DFT results

When Ta substituting for Ba in cubic BaFeO3 (Pm-3m) (1 in 8) is calculated with GGA-PBEsol (remark: doubtful), the total spin moment per cell is 27.28 μB. When the Co5BSi2(101) surface (#140) (film thickness 9.6 Å) is calculated with r²SCAN, the average DOS within approximately ±0.2 eV of the Fermi level is 0.494 states/eV per atom, the spin polarisation of the electronic states near the Fermi level is -28.18 % and the largest local spin magnetic moment μ_spin is 1.498 μB. When InAlGa6Sb8 (#6) (intermediate defect pair) is calculated with GGA-PBEsol, the binding energy Eb of the defect pair (negative for attraction) is -0.002 eV. When LaRuNiGa2 (#129) is calculated with PBEsol+DMFT, the largest lasting magnetic moment of any d shell in the paramagnetic regime is 0.074 μB and the max. instantaneous d moment is 1.476 μB. When a Ga_Ir⁰ center (site 1 of 2) in Sc5Ir4Ga (#123) (relative to the pure elements, supercell of 40 atoms) is calculated with PET-OMat-S+D3(BJ) (machine-learned potential), the E_f is 1.08 eV. We ran HISS on Ti8CO4 (#115) and found that its average DOS within approximately ±0.4 eV of the Fermi level is 0.432 states/eV per atom. We ran GGA-PBEsol on the CePt(110) surface (#63) (film thickness 7.2 Å) and found that its total magnetic moment per atom is 0.41 Bohr magnetons per atom. When a Vac_Al⁰ center (10-fold site) in CaNi4Al8 (#12) (simulation box of 26 atoms) is calculated with r2SCAN+rVV10, the average DOS within approximately ±0.4 eV of the Fermi level is 0.401 states/eV per atom. When the (11-20) surface of CoNiCuAl2 (P3m1) (3.9 Å film) is calculated with r²SCAN, the work function φ is 4.51 eV. When a Va_Si⁰ center (next to 2 Si, 2 Ti, 4 V and 3 Zr) in Zr3Ti3V4Si6 (#38) (relative to the pure elements, supercell of 32 atoms) is calculated with r²SCAN, the E_f is 3.86 eV. We ran r2SCAN+SOC on a neutral Sb vacancy (site 2 of 3) in Sr2PtNi3Sb4 (P-4m2) (30-atom cell, from the pure elements) (remark: doubtful: it includes the strain energy of another functional's geometry) and found that its E_f is 1.42 eV. When Pd2PtAl (#123) is calculated with HSE (remark: doubtful: it includes the strain energy of another functional's geometry), the E_mix (ref. Pt3Al and Pd3Al, both Pm-3m) is 5.992 meV/atom. We ran r2SCAN+D3(BJ)-ATM on an In_i⁰ center in RbLi2InCl6 (#148) (simulation box of 30 atoms) and found that its total spin moment per cell is 1 μB and its largest local spin magnetic moment μ_spin is 0.366 μB. We ran BLYP on the VCoSi(001) surface (#62) (film thickness 13.5 Å) and found that its work function φ is 3.66 eV. We ran HSE on the La2NiAu2(010) surface (#12) (film thickness 8.0 Å) (remark: doubtful: it includes the strain energy of another functional's geometry) and found that its surface energy γ is 1.03 J/m^2. We ran MACE-MPA-0 (machine-learned potential) on the HfTaN(100) surface (#129) (film thickness 6.5 Å) and found that its surface energy γ is 2.22 J/m^2. We ran HSE on the La2O(110) surface (#123) (film thickness 12.8 Å) (remark: doubtful: it includes the strain energy of another functional's geometry) and found that its surface energy γ is 0.60 J/m^2. When a Co_Ti center in B11 TiAu (#129) (1 out of 16) is calculated with BEEF-vdW, the average DOS within approximately ±0.4 eV of the Fermi level is 0.727 states/eV per atom, the spin polarisation of the electronic states near the Fermi level is 1.92 %, the total spin moment per cell is 2.122 μB and the largest local spin magnetic moment μ_spin is 1.485 μB. When a Ga_B center in Rh6BSn4 (#194) (1 out of 4) is calculated with r²SCAN, the energy of substitution is 1.83 eV. We ran DFT-LDA on the ZrMoN2(010) surface (#62) (film thickness 6.1 Å) (remark: doubtful: it includes the strain energy of another functional's geometry) and found that its surface energy γ is 2.77 J/m^2. We ran GGA-PBEsol on Zn substituting for Au in Au3Cu (Pm-3m) (1 in 24) and found that its average DOS within approximately ±0.4 eV of the Fermi level is 0.305 states/eV per atom. We ran HSE on Fe substituting for Sn in Sr2SnO4 (P42/ncm) (1 in 4) and found that its lattice parameter a is 5.722 Å, its c is 12.36 Å, its average bond length at the dopant site (6 nearest neighbors) is 1.949 Å and its volume change per atom is -2.554 %. We ran DFT-LDA on the (010) surface of Rb2Pd3S4 (Fddd) (8.0 Å film) and found that its work function φ is 4.57 eV. When the (100) surface of BiInO3 (Pna21) (8.9 Å film) is calculated with HSE, the surface energy γ is 0.78 J/m^2.